At the r2SCAN+rVV10 level, TlCoS2 [R-3m] shows a magnetic moment per atom of 0.00 Bohr magnetons per atom.
According to HSE06 (33% exact exchange in cubic BN) defect energies in mass action, BAs doped to 10^18.9 cm⁻³ with silicon, grown at 825 °C in 10^0 bar of hydrogen with the anion chemical potential a fraction 0 of the way from the anion-poor to the anion-rich limit, and subsequently annealed at 600 °C (remark: in holes, at the solubility limit) has a log10 of the doping limit in cm⁻³ of 18.35.
According to HSE06, with the vacuum from r2SCAN+rVV10, the (10-14) face of TaCuO3 [R-3c, #167] has a HSE06 depth of the valence band maximum below the vacuum level of 6.02 eV and an EA (HSE06, most stable surface) of 3.91 eV.
At the PBE level, CaBaSb [I4/mmm, #139] shows a volume per atom of 37.9 A^3/atom.
According to r2SCAN, MgBaGe [P4/nmm, #129] has a mass density of 4.51 g/cm3, a cohesive energy of 3.19 eV atom⁻¹ and a density of states at the Fermi energy of 0.08 per eV per atom. Measurements on it find a density of 4.54 g/cm³ (anti-PbFCl type, directly measured density).
At the DFT code (PBEsol) level, SiC: 4H-SiC with 3 N added and 1 C removed, structure e80cc3 shows an energy relative to the starting structure of -1.09 eV.
At the r2SCAN+rVV10 level, the (0 1 0) face of marcasite-type OsSb2 shows a work function Φ of 4.89 eV.
At the r2SCAN+rVV10 level, NaCaScBr6 [Cc] shows a volume per atom of 30.3 A^3/atom.
According to PET-MAD, on structures that it relaxed and DFT didn't, the (11-21) surface of YOsSi [P-62m] (remark: on the YSi side of (11−21), with the saddle 0.04 eV below the gas) has a N2 dissociation barrier starting from the gas-phase molecule, with energies and relaxed structures from a machine-learned interatomic potential of 0.00 eV.
According to PBE, Mn5Si3-type Y5Si3 has a magnetic moment per atom of 0.00 Bohr magnetons per atom.
According to r2SCAN+rVV10, KAsO2 [Pbcm] has a mass density of 3.50 g/cm3, a formation energy ΔEcp relative to the most competing phases of -53 meV/atom and a cohesive energy of 4.13 eV atom⁻¹.
At the r2SCAN level, the (1 1 1) face of ZrSi2-type LuGe2 (same orientation, cut at a different position) shows a surface formation energy of 1.11 J m⁻².
According to VASP (PBE, half hole), the HO-Si-O-Si-OH surface dimer (ε = −1%) has an O 1s core-level shift of 0.86 eV.
At the DFT code (PBEsol) level, GaN: GaN with 1 C, 1 Ga and 1 O added, and 2 N removed, in charge state +1, structure 40de58 shows an energy relative to the starting structure of 0.38 eV.
At the DFT code (PBEsol) level, TiN: the TiN(001) surface with 1 Cl, 1 O and 1 H added, and 1 Ti removed, structure cb89a4 shows an energy relative to the starting structure of -1.07 eV.
According to our DFT code (PBEsol), Si: silicon with 3 O and 1 Si added, structure 52ef87 has an energy relative to the starting structure of -0.64 eV.
According to r2SCAN, B4O5S [P1, #1] has a high-frequency dielectric constant ε∞ (r2SCAN) of 2.69.
At the HSE06 level, SnCaS2 [P21/c, #14] shows a calculated smallest direct gap of 1.21 eV.
At the r2SCAN+rVV10 level, the (1 0 -2) face of LaP2 [P21/c, #14] shows a surface formation energy of 0.82 J m⁻².
According to VASP (PBEsol with hybrid band edges), Li-doped ZnTe (10^18 cm⁻³) grown at 1000 °C with an anion share of 0.8 has a log10 of the hole concentration in cm⁻³ of 17.92, an acceptor depth of 0.0447 eV, a log₁₀(solubility/cm⁻³) of 21.08 and a dopant supersaturation of -0.711 eV.
According to r2SCAN, NdRh2Sb2 [P4/nmm] has a mass density of 9.22 g/cm3 and a density of states at the Fermi energy of 0.48 per eV per atom.
According to r2SCAN, from the elastic constants, Mg3Ti2O5 [R-3m] has a longitudinal sound velocity vl (polycrystalline average) of 9.71 km s⁻¹, a polycrystalline transverse sound velocity of 6.06 km s⁻¹ and a ΘD (elastic) of 944 K.
At the PBE level, Rh11Ce4Ba2 [P-3m1, #164] shows a volume per atom of 20.3 A^3/atom.
At the r2SCAN level, Al8Mn4CaH [I4/mmm, #139] shows a maximum on-site magnetic moment of 2.71 Bohr magnetons, a magnetic polarization J of 0.00 T, a modulus of the electron spin polarization P(EF) of 0.0 % and an energy of the lowest non-ferromagnetic order relative to the ferromagnetic state of -23.6 meV per magnetic atom.
At the r2SCAN level, NiThSb [Pnma, #62] shows a mass density of 9.96 g/cm3, a formation energy ΔEcp relative to the most competing phases of 48 meV/atom, a cohesive energy of 5.23 eV atom⁻¹ and a density of states at the Fermi energy of 0.82 per eV per atom.
At the r2SCAN level, the (01-12) surface of delafossite CuCoO2 [R-3m] (no spin) shows an ionization potential (IP) of 4.86 eV.
At the VASP (PBEsol), unrelaxed level, Al3Sc with 1% Ti for Sc shows an antiphase boundary energy γ_APB in the cross-slip plane of 563 mJ/m² and a relative lattice constant change Δa/a due to the solute of -0.136 %.
According to r2SCAN, gamma-LiBO2 has a Fröhlich polaron coupling constant αe of conduction-band electrons of 1.79, a binding energy of the large electron polaron of 217.1 meV, an electron large-polaron effective mass of 0.755 m_0, a Fröhlich polaron coupling constant αh of valence-band holes of 3.32, an Eb of the large hole polaron of 413.3 meV and a m_pol* (large hole polaron) of 3.895 m_0.
According to rev-vdW-DF2, SrCd2Br6 [R-3] has a volume per atom of 31.4 A^3/atom.
At the r2SCAN level, Li5SiN3 [C2221] shows a volume per atom of 8.5 A^3/atom.
According to our DFT code (r2SCAN), Cd-doped AlAs (10^19 cm⁻³) grown at 900 °C with an anion share of 0.85 has a log10 of the hole concentration in cm⁻³ of 18.33, a log₁₀(solubility/cm⁻³) of 19.67 and a dopant supersaturation of -0.291 eV.
At the r2SCAN level, ordered LiBr0.25Cl0.75 [Pm-3m, #221] shows a heat of formation of -1.98 eV atom⁻¹.